Ag2ZrTeO6 (R3, No. 146) by DFT-r2SCAN (remark: doubtful) => direction-averaged hole mass m_h (harmonic mean) 2.558 m₀